First-principles data

compound; system; method; quadrupole coupling eQVzz/h of ⁶⁹Ga [MHz]; net spin on the atom (in its Voronoi cell) [electrons]
GaN; Cd–Cd complex (CdGa–CdGa), charge +1, spin 3/2, about C1 symmetry, nucleus: Ga with 4 N at 1.94 Å, 3.86 Å from the atom with the most spin; r2SCAN on HSE06 geometries; 6.79; -0.003